Computed values

When the (100) surface of HfMn2P2 (space group I4/mmm) (3.8 Å film) is calculated with r2SCAN+rVV10, the density of states within about 0.2 eV of the Fermi level is 0.604 states/eV per atom, the spin polarisation near the Fermi level is -14.16 % and the largest spin moment on one atom is 3.637 μB.
When Cu substituting for Ge in Ca3ZnAl3Ge2 (space group P31m) (1 in 6) is calculated with DFT (LDA) (remark: doubtful: it includes the strain energy of another functional's geometry), the substitution energy is 1.20 eV.
When a Zn-for-Cu substitution in CaMg2Cu2 (space group No. 139) (1 of 10 replaced) is calculated with DFT-r2SCAN, the lattice constant a is 4.219 Å, the lattice constant c is 11.60 Å, the mean distance from the doped site to its nearest neighbour is 2.368 Å and the change in volume per atom is 0.975 %.
We ran optB88-vdW on the TaRh3(0001) surface (space group No. 194) (film thickness 8.8 Å) and found that its work function is 5.14 eV.
We ran r2SCAN+SOC on the (100) surface of BaIrCu (space group C2/m) (15.9 Å film) and found that its density of states within about 0.2 eV of the Fermi level is 0.421 states/eV per atom.
When Cd4Se3Te (space group No. 8) is calculated with DFT-r2SCAN, the formation energy is -0.69 eV per atom.
When La substituting for Ti in TiS3 (space group P21/m) (1 in 8) is calculated with HSE06+D3(BJ), the substitution energy is 0.12 eV.
We ran DFT-PBEsol on the Fe2Co5Si(100) surface (space group No. 55) (film thickness 4.8 Å) and found that its density of states within about 0.2 eV of the Fermi level is 1.081 states/eV per atom, its spin polarisation near the Fermi level is -43.74 % and its largest spin moment on one atom is 2.921 μB.